Zr6ZnN (P-1, #2)
functional: optB88-vdW
density of states N(E) averaged over approximately E_F ± 0.4 eV: 0.865 states/eV per atom

Co5PdCu2O2 (I4/mmm, #139)
functional: SevenNet-0 (machine-learned potential)
remark: doubtful: it relaxed to a cell whose proportions differ from the given one's by over 8%
transverse sound velocity v_t of the polycrystalline aggregate: 4.020 km s⁻¹
Θ_D (elastic): 627.9 K

SnGe7C2 (I-4m2), (100) surface, 5.6 Å film
functional: HSE06
remark: doubtful: the cells may differ in a second way, such as a distortion that only some of them made, so their differences needn't come from the stated change
density of states N(E) averaged over approximately E_F ± 0.2 eV: 0.280 states/eV per atom

ordered Rb0.4Na0.6Br (C2/m, #12)
functional: BEEF-vdW
calculated smallest direct gap: 4.089 eV